Simulation summary

reaction MoCp2Cl2* → Mo(cyclo[CCHCHCHCH])CpCl2* + H* on Mo(110) precovered with 6.8 Cl per nm², simulation cell of 1.75 nm² in the surface plane / harmonic transition-state theory on RPBE//rev-vdW-DF2 (remark: any barrier to entering the layer is left out; may be too fast, as any rise to the separated fragments isn't counted) / common logarithm of the reaction probability per surface collision from the gas phase at 300 °C, layer blocking not included -20.7
(CH₃)₃CNH₂* → CH₃C(CH₂)(CH₃)NH₂* + H* on Ru(0001) precovered with 4.9 C₂H₅/nm², simulation cell of 1.02 nm² in the surface plane / harmonic transition-state theory on rev-vdW-DF2 (remark: this method missed its lab check on clean surfaces' barriers; the layer has a lower arrangement that the search missed; the layer rearranges into a higher form than its reference, and a lower one may exist; the search may have missed a lower arrangement of the layer; any barrier to entering the layer is left out; may be too fast, as any rise to the separated fragments isn't counted) / common logarithm of the reaction probability per surface collision from the gas phase at 300 °C, layer blocking not included -6.8